At the ωB97M-V//ωB97X-D3(BJ) level, gaseous SbH2(NMe2) (name: (dimethylamido)dihydridoantimony) (remark: the ion is at best metastable) shows a Sb 5p weight in the excess-electron MO of the relaxed anion of 60 %, a N 2p weight in the excess-electron MO of the relaxed anion of 18 %, a H 1s weight in the excess-electron MO of the relaxed anion of 12 %, a contribution from outside the free atoms' occupied shells to the extra electron's orbital in the optimised anion of 5 % and a r.m.s. radius of the attached electron's orbital in the geometry-optimised anion of 2.2 angstrom. At the HSE06 on r²SCAN geometries level, an O atom (bonded to 3 Ga at 1.88 to 1.99 Å) in amorphous gallium zinc oxide with an atomic Ga:Zn ratio of 5:1 (quenched sample no. 2, free of defects) (remark: such values missed their lab check; a learned potential made the glass) shows an oxygen-17 quadrupolar coupling C_Q of 4.93 MHz. According to optB88-vdW//r²SCAN+rVV10, the reaction Mo(NMe2)4 → C8H23MoN4* + H* (by C-H scission; Mo(NMe2)4 = tetrakis(dimethylamido)molybdenum) at a full inhibitor layer of acetylacetone (enol) (bound by Hacac → C5H7O2* + ½ H2; 2.7 per nm²) on bare W(110) (1.48 nm² cell) (remark: not checked against measurements) has a ΔE_TS (vs. separated reactants) of 0.95 eV, an activation barrier from the adsorbed state of 1.84 eV and an E_TS(inhibited) − E_TS(uninhibited), each at its best site of 4.59 eV. According to CCSD(T)//ωB97X-D3(BJ), dissociative electron ionisation of an isolated SnH3(OH) molecule giving neutral SnH2(OH), H⁺ and 2 outgoing electrons (remark: not checked against measurements) has an E_th (thermochemical, 0 K) of 16.77 eV. According to B2GP-PLYP-D3(BJ)//ωB97X-D3(BJ), dissociative electron ionisation of an isolated IrClBr3 molecule giving neutral IrBr3, Cl⁺ and 2 outgoing electrons (remark: not checked against measurements; a ground state's spin is unsure) has an E_th (thermochemical, 0 K) of 15.29 eV. At the DFT (r2SCAN) level, an O atom (neighbours Zn at 1.95 Å (which has 4 O), Zn at 2.12 Å (5 O), In at 2.16 Å (5 O), In at 2.17 Å (5 O); 3.87 Å from the defect) at interstitial H (charge -1; as H on metal; nearest metals Zn at 1.6 Å, In at 2.0 Å, Zn at 2.3 Å, Zn at 2.8 Å and In at 3.3 Å) in amorphous indium zinc oxide with an atomic In:Zn ratio of 1:2 (remark: not checked against measurements; a learned potential made the glass; usually not the lowest form at this charge; without the cell's charged background, about 0.2 eV higher per unit of positive charge; with the core hole its sign may differ) shows an O 1s binding energy shift without final-state effects, relative to the O average in the defect-free film of -0.23 eV and a change in the atom's initial-state O 1s binding energy on introducing the defect of -0.59 eV. At the harmonic transition-state theory on r²SCAN+rVV10//rev-vdW-DF2 level, SiHF(ads) → SiH(ads) + F(ads) on the Rh(111) surface (remark: the same calculation in rev-vdW-DF2 missed its lab check on barriers; the slab's lower magnetic state isn't used) shows a base-10 logarithm of the forward reaction rate constant in s⁻¹ at 200 °C of 0.5, a base-10 logarithm of the forward reaction rate constant in s⁻¹ at 300 °C of 2.6, a base-10 logarithm of the forward reaction rate constant in s⁻¹ at 400 °C of 4.1 and a log10 of the reverse rate constant in s⁻¹ at 300 °C, per site at unit coverages of 10.3. At the one-shot HSE06 on r²SCAN+rVV10 orbitals and geometries level, a free-standing (110) film of 6 cation layers cut from tetragonal (P42/nmc) HfO2 (indexed on a 3.6 × 3.6 × 5.2 Å cell, with 1 HF taken up on each face per 26 Å² cell) (remark: not checked against measurements; it may have no barrier to the lower form; sensitive to the arrangement of H; only metastable; the k-mesh can miss a band edge) shows a χ (bulk CBM, two-surface average) of 2.56 eV. According to LAK, orthorhombic Sr3In11 (space group No. 71) (relaxed using the r2SCAN functional, a the shortest axis and c the longest) has a ballistic conductance per unit area across the (111) plane of 0.381 ×10¹⁵ S/m². According to DFT-PBEsol, the band of the Si-O stretch of OH bonded to Si (mixed with the motion of the slab's own bonds; the higher in wavenumber of 2 such; 2 modes per cell) at the reacting site before the step O-H* + O-Hf(C5H5)(NMe2)2* → (O)2Hf(C5H5)(NMe2)* + HNMe2 (earlier: HfCp(NMe2)3 binds at O-H and loses NMe2 as HNMe2) on a-SiO2 with 4.1 surface OH sites per nm² (1.5 nm² surface cell) (remark: not checked against measurements; one small patch, and a learned potential made the glass) has an IR intensity per cell from the dynamic dipole normal to the surface of 270 km/mol. At the HSE06 on r²SCAN+rVV10 geometries level, a parallel bilayer of boron phosphide on MoS2 in AbA Ca stacking (stacking notation starts at the bottom, capitals mark anions, common in-plane lattice imposed on the layers) (remark: not checked against measurements) shows a theoretical band gap of 1.28 eV. At the ωB97M-V/C-PCM//B3LYP-D4 level, hydrolysis of the Si–N bond in the silicon nitride cluster model Si(OH)3-NH2 by water in aqueous solution (associative mechanism, in pure water, 3 extra water molecules treated explicitly) (remark: this method missed its lab check; ωB97M-V's Si-N barriers are far below those from measured etch rates) shows a free energy of activation ΔG_act (25 °C, max. rise from reactants or any prior minimum) of 53.3 kJ/mol and a common logarithm of the transition-state theory (TST) rate per bond per second in pure water at 25 °C of 3.5. At the DFT (r2SCAN) level, an O atom (bonded to 2 In, 1 Ga and 1 Zn; 2.98 Å from the defect) at interstitial H (charge -1; as H on metal; nearest metals Zn at 1.7 Å, In at 2.1 Å, Zn at 2.9 Å, Ga at 3.0 Å and In at 3.2 Å) in InGaZnO4 in the amorphous phase (remark: not checked against measurements; a learned potential made the glass; usually not the lowest form at this charge; includes a lasting rearrangement of the glass; without the cell's charged background, about 0.2 eV higher per unit of positive charge; with the core hole its sign may differ) shows an O 1s binding energy shift without final-state effects, relative to the O average in the defect-free film of 0.12 eV and a change in the atom's initial-state O 1s binding energy on introducing the defect of 0.09 eV. At the DFT (r2SCAN) level, the Σ13 (510)[001] symmetric tilt grain boundary in diamond-cubic Si (remark: a lower structure may exist) shows a r_void,max (void center to nearest nucleus) of 2.68 angstrom. According to r²SCAN on r²SCAN+rVV10 geometries, a substrate-free film of 3 cation layers cut parallel to (0001) from a wurtzite-type AlN crystal (P63mc) (2×2 cell, adsorbates: OH⁻ (positive face) and H⁺ (negative face), coverage 3 per 33 Å² on each face) (remark: not checked against measurements; rough, as the bare film leaves this phase) has a ΔE per surface charge pair added by H2O uptake, vs. the bare slab (negative if favorable) of -2.845 eV. At the rev-vdW-DF2 level, A15 V3Si shows a formation enthalpy at 298 K including harmonic vibrational contributions of -0.450 eV atom⁻¹. According to ωB97M-V//ωB97X-D3(BJ), ReI4⁻ formation by gas-phase elimination of atomic I from ReI5⁻ (remark: not checked against measurements; far from the other functionals) has an E_diss at 0 K of 1.62 eV. At the rev-vdW-DF2 level, *C2H2 + *O → *CHC + *OH on Ru(10-15) shows a C-H bond length in the transition state (breaking bond) of 1.42 angstrom, a H-O separation at the saddle point for the nascent bond of 1.20 angstrom, a rigid-slab imaginary frequency at the first-order saddle point, given as a positive number of 1449 cm-1, a q_Bader(ads) at the TS of -1.38 e and a ZPE(TS) − ZPE(reactant state) of -0.08 eV. According to ωB97M-V//ωB97X-D3(BJ), formation of the Cl⁺ fragment ion from gaseous BCl(PH3)⁺ by neutral loss of B(PH3) (remark: not checked against measurements; a ground state's spin is unsure) has an E_diss at 0 K of 10.85 eV. In experiments on Mo (Im-3m), the work function is 4.55 eV (zero-temperature intercept of linear fit in T). According to r²SCAN+rVV10 on rescaled PBEsol geometries, the (320) surface plane of cubic Mo (space group No. 229) (stepped surface with (110) terraces, unreconstructed) (remark: not checked against measurements) has a work function of 4.41 eV. According to transition-state theory on rev-vdW-DF2//r²SCAN+rVV10, the reaction C2H3O2* → CH3* + CO2 at a full inhibitor layer of acetic acid (bound by AcOH → C2H3O2* + ½ H2; 6.7 per nm²) on bare Cu(111) (1.48 nm² cell) (remark: r2SCAN+rVV10 missed its lab check on layers' densities and losses; a surface atom is also pulled from its site; with estimated vibrations) has a forward Arrhenius activation energy at 250 °C of 2.41 eV, a decadic logarithm of the rate constant for the forward step in s⁻¹ at 250 °C of -10.0 and a lg(k_rev/s⁻¹), T = 250 °C of 12.2. At the r²SCAN+rVV10 level, the reaction N-H* + Hf(OtBu)4 → N-Hf(OtBu)3* + tBuOH (first ligand exchange) on β-Si3N4(0001) surface with 6.0 NH2/nm² and 6.0 NH/nm² (1.50 nm² supercell) shows a transition-state interatomic distance of the H–O bond made in the reaction of 1.19 angstrom, a transition-state interatomic distance of the Hf–N bond made in the reaction of 2.26 angstrom, a TS bond length of the N–H bond that is cleaved of 1.35 angstrom, a TS bond length of the Hf–O bond that is cleaved of 2.26 angstrom and a lower bound on ν‡ (imaginary mode, absolute value) of 1065 cm-1. At the DFT-PBEsol level, an Ir-for-C substitution (Ir_{C}) in 3C-SiC (space group No. 216) (charge state +1) (remark: from a small supercell, whose images affect the defect strongly) shows a nearest-neighbor Ir–Si distance (4 Si atoms) of 2.19 angstrom and a stretching force constant between iridium and each of its 4 nearest silicon atoms of 19.4 eV/Å². According to DFT (r2SCAN), a N–vacancy defect pair (N_{O}–Vac_{O}) in alpha-Al2O3 (space group No. 167) (charge state +3) (remark: such values missed their lab check, which had only other elements) has an initial-state chemical shift of the Al 2p binding energy with respect to the defect-free host, averaged over 2 atoms located 1.9 Å from the center of the defect of 0.70 eV, an initial-state chemical shift of the Al 2p binding energy with respect to the defect-free host, averaged over 2 atoms located 2.7 Å from the center of the defect of 1.47 eV and an initial-state chemical shift of the Al 2p binding energy with respect to the defect-free host, averaged over 2 atoms located 3.1 Å from the center of the defect of 1.40 eV. According to DFT (r2SCAN), Ta migration by the vacancy mechanism in W2N (space group I41/amd) (on W's site, paired with a vacancy of W) (remark: this method missed its lab check; may be off by 1 eV or more, as the host rearranges round the W vacancy; the host's order may not be its lowest; the ideal crystal is unstable in this method; a lower path may be missing) has a diffusion activation energy at constant vacancy concentration of 4.72 eV. According to ωB97M-V//ωB97X-D3(BJ), the gas-phase dissociation SbH2(NMe2)⁺ → SbH(NMe2)⁺ + H (remark: not checked against measurements) has an E_diss at 0 K of 1.85 eV. At the r²SCAN on r²SCAN+rVV10 geometries level, a surface Ru atom (bonded to H, 6 Al and 4 Ru, and to Si of the adsorbate; 0.1 Å above the adsorbate-free surface's top heavy atom; one of 2 alike) beside reacted SiH2(NMe2)2 (split into C4H12N2Si (on Al and Ru) and 2 × H (on Ru)) on bare RuAl(110) (coverage 1.00 per nm²) (remark: other products may be lower) shows a ground-state Bader charge of Ru of -1.75 e, a Ru Bader charge (core-hole state, incl. hole charge) of -1.63 e and a CLS_max − CLS_min for Ru 3d5/2 over like atoms (initial state) of 0.12 eV. At the RPBE level, an As dangling bond (backed by one As, one Ga and one In) near the interface of Al2O3 on As-terminated In0.5Ga0.5As(001) (1.3 Å into the In0.5Ga0.5As from interface 1, the upper As-terminated (001) face of In0.5Ga0.5As against Al2O3, total charge 0, reaction: As-H + HF → As-F + H2) (remark: one path at one site in one model; an end point may not be fully relaxed; the path dips below its start; not checked against measurements) shows an initial state (IS) energy with the noninteracting neutral passivated defect and HF gas molecule as the reference of 0.44 eV. At the ωB97M-V//ωB97X-D3(BJ) level, Nb(N(CH3)2)5 + SiH4 → Nb(N(CH3)2)4(SiH3) + HN(CH3)2 (silylation, gas phase) (remark: not checked against measurements) shows a H(TS) − H(separated reactants) at 298 K on the singlet (S = 0) surface of 128.5 kJ/mol. At the RPBE//r²SCAN+rVV10 level, the reaction Mn* + 2 Cl* + 2 NH3(g) → Mn vacancy + MnCl2(NH3)2(g) at a top Mn atom (originally bonded to 5 Cl) on MnCl2(10-14) (1.58 nm² supercell) (remark: not checked against measurements) shows an overall reaction energy, normalized per atom removed of -0.34 eV. According to r²SCAN+rVV10, wurtzite GaN with 33.3% Sc on the cation sublattice (stress-free, one Ga32Sc16N48 SQS, most favourable unconstrained ferroelectric reversal path identified in a cell of 48 f.u.) (remark: not checked against measurements) has an activation barrier for ferroelectric switching of 88.1 meV per formula unit. According to DFT (r2SCAN), layered h-AlN (constrained flat) doped with 2.08 cat.% Be and with O on 2.08% of the anion sites (stress-free, Al47BeN47O SQS supercell, one configuration) (remark: not checked against measurements) has an a of 3.289 angstrom and a unit-cell edge c of 4.134 angstrom.